Simulation summary

r2SCAN gives a lanthanum–hydrogen defect pair (La$_\text{Ca}$–H$_\text{i}$) in fluorite CaF$_{2}$ (charge 0, atom: Ca with 8 F at 2.34 to 2.42 Å, 2.7 Å from the defect) a ground-state q$_{Bader}$(Ca) of 1.69 e and a defect-induced change in the Bader charge on calcium of 0.00 e.